Computed values

Task: estimate the PBEsol result for hexagonal CoCN2 (P6_3/mmc) ((0001) in-plane biaxial strain of -1%).
Answer: calculated band gap 0.0 eV

Task: estimate the OFR2 result for rhombohedral MnAgF6 (R-3) (cell parameters taken from ReAgF6).
Answer: calculated band gap 0.0 eV

Q: What does HSE06 give for Pb2Sn2SeTe3 (R3m) (+0.5% biaxial strain in the (0001) plane) (remark: doubtful: the cells may differ in a second way, such as a distortion that only some of them made, so their differences needn't come from the stated change)?
A: The calculated band gap is 0.6 eV.

Q: What does GW (G₀W₀@HSE06) give for cubic Cs2LiAlCl6 (Fm-3m)?
A: The calculated band gap is 7.1 eV.